First-principles data

[HSE] Fe2Sr2NaN3 [C2/c, #15], under uniaxial strain of -4.5% in the [100] direction: computed minimum direct band gap = 1.803 eV, largest atomic spin magnetic moment = 3.050 μ_B
[HSE] calcium scandate [Pnma, #62]: computed minimum direct band gap = 5.216 eV